BaSr<sub>7</sub>MnTi<sub>7</sub>O<sub>24</sub> (space group R3m)
functional: r2SCAN+U
electrons per atom (filled shells, O 2p): 5.1
band centre from the valence band top (filled shells, O 2p): -2.28 eV

La2MgPd4P3 (space group P-4m2)
functional: r2SCAN
absorption of a small sphere in water (400 to 700 nm): 15 μm²/μm³
absorption of a small sphere in water (700 to 1350 nm): 7.6 μm²/μm³

TmCu2Si2 (space group I4/mmm)
functional: r2SCAN
interband ε2 (0.5 eV): 29
interband ε2 (0.75 eV): 27
interband ε2 (1 eV): 20
interband ε2 (1.25 eV): 17
interband ε2 (1.5 eV): 20
interband ε2 (2 eV): 19

Sr<sub>2</sub>MgNi<sub>3</sub>Sn<sub>4</sub> (space group P-4m2)
functional: r2SCAN
electrons per atom (filled shells, Ni 3d): 9.0
band centre from the Fermi level (filled shells, Ni 3d): -1.56 eV
electrons per atom (filled shells, Sn 5s): 1.6
band centre from the Fermi level (filled shells, Sn 5s): -7.45 eV
electrons per atom (filled shells, Sn 5p): 3.4
band centre from the Fermi level (filled shells, Sn 5p): -2.46 eV